Computed values

Q: What does r2SCAN+U give for K2FeCl2F2 [C2/m]?
A: The average net Bader charge per K atom is 0.88 e, the average net Bader charge per Fe atom is 1.46 e, the average net Bader charge per Cl atom is -0.79 e and the average net Bader charge per F atom is -0.82 e.

Task: estimate the DFT-r2SCAN result for YCoS3 [Pnma].
Answer: average net Bader charge per Y atom 2.01 e, average net Bader charge per Co atom 0.79 e and average net Bader charge per S atom -0.93 e

Q: What does DFT-r2SCAN give for Y2Pt3AgSi4 [P-4m2]?
A: The average net Bader charge per Y atom is 1.80 e, the average net Bader charge per Pt atom is -2.08 e, the average net Bader charge per Ag atom is -0.41 e and the average net Bader charge per Si atom is 0.76 e.

Task: estimate the DFT-r2SCAN result for HfPdAs2 [P4/nmm].
Answer: average net Bader charge per Hf atom 1.77 e, average net Bader charge per Pd atom -0.31 e and average net Bader charge per As atom -0.73 e

Q: What does DFT-r2SCAN give for ZrCu4In [F-43m]?
A: The average net Bader charge per Zr atom is 1.48 e, the average net Bader charge per Cu atom is -0.38 e and the average net Bader charge per In atom is 0.05 e.

Task: estimate the DFT-r2SCAN result for ZrTiSb [Pnma].
Answer: average net Bader charge per Zr atom 1.15 e, average net Bader charge per Ti atom 0.78 e and average net Bader charge per Sb atom -1.93 e

Q: What does DFT-r2SCAN give for ScRh4Si2 [Pnma]?
A: The average net Bader charge per Sc atom is 1.67 e, the average net Bader charge per Rh atom is -0.84 e and the average net Bader charge per Si atom is 0.85 e.

Task: estimate the DFT-r2SCAN result for MgPt [P4/mmm].
Answer: average net Bader charge per Mg atom 1.62 e and average net Bader charge per Pt atom -1.62 e

Task: estimate the DFT-r2SCAN result for La2Co3CuAs4 [P-4m2].
Answer: average net Bader charge per La atom 1.55 e, average net Bader charge per Co atom -0.05 e, average net Bader charge per Cu atom 0.03 e and average net Bader charge per As atom -0.74 e

Task: estimate the DFT-r2SCAN result for Al2O3 [Pm].
Answer: average net Bader charge per Al atom 2.58 e and average net Bader charge per O atom -1.72 e

Q: What does r2SCAN+rVV10 give for RbCmPo2 [R-3m]?
A: The average net Bader charge per Rb atom is 0.76 e, the average QTAIM charge on Cm is 1.59 e and the average net Bader charge per Po atom is -1.18 e.

Task: estimate the DFT-r2SCAN result for Nb5GaB2 [I4/mcm].
Answer: average net Bader charge per Nb atom 0.82 e, average net Bader charge per Ga atom -1.30 e and average net Bader charge per B atom -1.39 e

Task: estimate the DFT-r2SCAN result for CeMnGe [P4/nmm].
Answer: average net Bader charge per Ce atom 1.15 e, average net Bader charge per Mn atom 0.38 e and average net Bader charge per Ge atom -1.54 e

Q: What does DFT-r2SCAN give for DyNiSn [Pnma]?
A: The average net Bader charge per Dy atom is 1.53 e, the average net Bader charge per Ni atom is -0.84 e and the average net Bader charge per Sn atom is -0.69 e.

Q: What does DFT-r2SCAN give for Zr2NbPt9 [P4/mmm]?
A: The average net Bader charge per Zr atom is 1.95 e, the average net Bader charge per Nb atom is 1.66 e and the average net Bader charge per Pt atom is -0.62 e.

Task: estimate the DFT-r2SCAN result for TbCuAs2 [P4/nmm].
Answer: average net Bader charge per Tb atom 1.65 e, average net Bader charge per Cu atom 0.11 e and average net Bader charge per As atom -0.88 e